First-principles data

compound & space group & theory & remark & result \\
\hline
tetragonal Au$_{2}$MgZn & P4/mmm, tetragonal & r²SCAN & - & electronic density of states near the Fermi level (within about 0.2 eV) 0.231 states/eV per atom \\
trigonal CoPdAu$_{2}$In & P3m1, trigonal & r²SCAN & not the ground state & electronic density of states near the Fermi level (within about 0.2 eV) 0.477 states/eV per atom; spin polarization near the Fermi level -27.87 %; largest on-site spin moment 2.125 Bohr magnetons \\